Simulation summary

| compound | space group | case | method | result |
|---|---|---|---|---|
| orthorhombic WNbRuNi | Pmmm, no. 47 | - | HSE | average volume per atom 14 A^3/atom |
| tetragonal Mg2SnSiN4 | I-42m, no. 121 | uniaxial strain ε = -1.5% along [100] | r2SCAN+D3(BJ) | E_strain 0.938 meV atom⁻¹; uniaxial normal stress (compression negative) -1.630 GPa |
| hexagonal ZrNbSiC | P63mc, no. 186 | - | HSE | E_f -0.8 eV per atom |
| trigonal InAl2P3 | P3m1, no. 156 | (0001)-plane biaxial strain: -0.5% | r²SCAN | computed band gap 1.5 eV |
| CuAgZnGeS4 | I-4 | +1.12% shear strain between [110] and [001] | HSE | computed band gap 1.6 eV |
| Pt3Cd | Cmmm | on the lattice of Pt3In | HSEsol+SOC | computed band gap 0.0 eV |
| triclinic Cu2InAlSeS3 | P1, no. 1 | - | GGA-PBEsol | computed band gap 0.6 eV |
| rhombohedral Sc2SnAs | R-3m, no. 166 | - | DFT-LDA | average volume per atom 21 A^3/atom |
| trigonal In4N2PSb | P3m1, no. 156 | (0001)-plane biaxial strain: -3% | r²SCAN | average in-plane stress (tensile positive) -3.621 GPa |
| SnGeO2 | P21 | - | HSE | maximum phonon frequency at Γ (simulation cell) 514.8 cm-1; ΔH_mix relative to SnO (P213) and GeO (P213) -8.221 meV atom⁻¹ |
| monoclinic CaMg2Y3Te3Se3 | Cm, no. 8 | - | r²SCAN | E_f -1.6 eV per atom |
| SrLiSb | P-6m2 | - | PET-OMat-S (machine-learned potential) | lowest optical-branch frequency at the BZ center (negative for an imaginary mode) 78.49 cm-1 |